Calculated properties

[DFT-r2SCAN] monoclinic Pd4NbMg in No. 12: Nb 4d partial density of states at the Fermi level per eV per Nb atom = 1.19, Pd 4d partial density of states at the Fermi level per eV per Pd atom = 0.27
[r²SCAN+rVV10] monoclinic C16H18 in No. 14: average volume of carbon atoms by Bader partitioning = 10.5 Å³, average volume of hydrogen atoms by Bader partitioning = 6.7 Å³